DFT results

rock salt SrSe, Cl on the Se site (Cl_Se), 1 in 16 by DFT-r2SCAN → substitution energy 0.80 eV
Sb8Se5S7 (space group Pm, monoclinic) by DFT (LDA) → electron effective mass 0.34 electron masses
Sr2NI (space group R-3m, rhombohedral) by DFT-HSE06 → computed smallest direct gap 2.898 eV
alpha-NaH2N, neutral N self-interstitial (N_i), 32-atom cell by AM05 → net spin moment of the cell 1 μB, largest spin moment on one atom 0.139 μB